DFT results

RPBE gives the B-decorated Σ7(321)/[$\bar{1}$11] STGB in bcc-W (segregant areal density 1.06 nm^-2) (remark: the same calculation in r2SCAN missed its lab check) a ΔE$_{seg}$ of the lowest-energy segregation site vs. the most stable bulk W site (negative = favourable) of -3.22 eV.